Calculated properties

| Crystal | Space group | System | Method | Remark | Result |
|---|---|---|---|---|---|
| LaPdCuSn2(010) surface | P21/m | thickness t = 8.9 Å | r2SCAN+SOC | - | density of states within about 0.2 eV of the Fermi level 0.596 states/eV per atom |
| Ti5Ni4P4 | P-1 | Ni-site Pt (Pt_{Ni}), 1 in every 8 substituted | r2SCAN+rVV10 | - | density of states within about 0.4 eV of the Fermi level 0.630 states/eV per atom |
| LiFeO3 | P1 | Mn substituting for Fe (site 2 of 2), 1 in 6 | PBEsol+DMFT | not the ground state | largest lasting moment of a d shell in the paramagnet 2.781 μB; largest instantaneous moment of a d shell 3.057 μB |
| LaIr2Ge2 | P4/nmm | - | PBEsol | - | density of states within about 0.2 eV of the Fermi level 0.570 states/eV per atom |
| Rb3KAu2Sb2 | Pm | Rb-site Sr (Sr_{Rb}) (site 1 of 3), 1 in every 12 substituted | optB88-vdW | doubtful: it includes the strain energy of another functional's geometry | substitution energy 0.3 eV |
| CaZrIr2 | P4/mmm | - | PBEsol | - | density of states within about 0.2 eV of the Fermi level 0.321 states/eV per atom; mean Fermi velocity 7.360 10⁵ m/s |
| Li2CoGeS4 | Pc | S-site As (As_{S}) (site 1 of 4), 1 in every 16 substituted | r2SCAN | - | net spin moment of the cell 13 μB; largest spin moment on one atom 2.412 μB |
| CrRh3 | P63/mmc | - | r2SCAN | - | volume 14 Å³ per atom |
| KFeMo2O8 | P-3m1 | neutral O vacancy (1-fold site), 36-atom cell | PBEsol | - | net spin moment of the cell 13 μB; largest spin moment on one atom 3.725 μB |
| Mg5Hf3(110) surface | P4/mmm | thickness t = 4.4 Å | WC | - | density of states within about 0.2 eV of the Fermi level 0.759 states/eV per atom |
| Ca2PN3(001) surface | Cmce | thickness t = 11.2 Å | r2SCAN+D3(BJ) | - | electron affinity 1.3 eV |
| CaRhSb2 | P4/nmm | - | r2SCAN | - | formation energy -0.8 eV per atom |